When Pt2Au13 (space group P-1) is calculated with optPBE-vdW, the electronic density of states near the Fermi level (within about 0.4 eV) is 0.315 states/eV per atom.
When a neutral Hf vacancy in HfTi2TaN4 (space group Pmm2) (32-atom cell) is calculated with WC, the electronic density of states near the Fermi level (within about 0.4 eV) is 0.329 states/eV per atom.
We ran MS1 on the point defect Nb_Ta (next to 3 S and 3 Se) in ordered TaMoS2.5Se1.5 (space group P3m1) (1 out of 6) and found that its electronic density of states near the Fermi level (within about 0.4 eV) is 0.361 states/eV per atom.
When In2S (space group R-3m) is calculated with DFT-PBEsol, the electronic density of states near the Fermi level (within about 0.4 eV) is 0.333 states/eV per atom.
We ran DFT (LDA) on Ba3ScTi2O9 (space group P-3m1) and found that its electronic density of states near the Fermi level (within about 0.4 eV) is 0.566 states/eV per atom and its maximum site-projected spin moment is 0.000 Bohr magnetons.
When the point defect Si_O (6-fold site) in T′-La2CuO4 (1 out of 20) is calculated with hybrid DFT (HSE06) (remark: doubtful: the cell's symmetry or starting geometry may have kept it from a lower structure), the electronic density of states near the Fermi level (within about 0.4 eV) is 0.112 states/eV per atom.
We ran BLYP on the point defect Va_Sb^0 (site 1 of 2) in Sr8Sb5S (space group I-4) (calculated in a cell of 28 atoms) (remark: doubtful: the average over energy may be far from the value at the Fermi level itself, and can even change the other way) and found that its electronic density of states near the Fermi level (within about 0.4 eV) is 0.113 states/eV per atom.
We ran r²SCAN+D3(BJ)-ATM on NbW4CN4 (space group P3m1) and found that its electronic density of states near the Fermi level (within about 0.4 eV) is 0.374 states/eV per atom.